IrO4Ti in No. 119
functional: DFT (PBE)
mean atomic volume: 12.3 Å^3/atom

AgAu3In (11-20) in No. 156, 9.2 Å thick
functional: DFT-LDA
remark: doubtful: it includes the strain energy of another functional's geometry
surface energy per unit area: 1.14 J m⁻²

Ge2SbScTe5 in No. 156
functional: rVV10
C13: 26.94 GPa
C33: 65.69 GPa
C44: 25.25 GPa

GeIn2O7Si in No. 8, substitutional fluorine impurity at the oxygen site (FO) (site 4 of 5), substitution level 1/21
functional: DFT (PBEsol)
lattice constant a: 6.574 Å
b: 8.914 Å
cell length c: 4.860 Å
⟨d_NN⟩ at the dopant site: 1.880 Å
volume change per atom: 1.826 %

ordered Sn0.75Ge0.25O2 in No. 65, substitutional gallium impurity at the tin site (GaSn) (site 1 of 2), substitution level 1/6
functional: r2SCAN meta-GGA
energy of substitution: 1.57 eV

S4SnZr in No. 10, two-dimensional crystal, thickness 1 layer
functional: r²SCAN+D3(BJ)
ΔE_f: -1.08 eV atom⁻¹

CNSc2 in No. 123
functional: DFT (PBEsol)
density: 4.076 g cm⁻³
average distance from each atom to its closest neighbor: 2.275 Å
mean nearest-neighbour (NN) distance of nitrogen for a coordination number of 6: 2.277 Å
mean nearest-neighbour (NN) distance of carbon for a coordination number of 6: 2.277 Å

Ca3CdO4 in P4/mmm, (110) surface, 11.9 Å film
functional: DFT (PBE)
electron affinity χ: 1.75 eV